## hydrophilite (CaCl2)
HSE06@PBE results
computed Eg^dir: 7.146 eV
observed: band gap 10.5 eV (single crystal, XPS and quantum yield)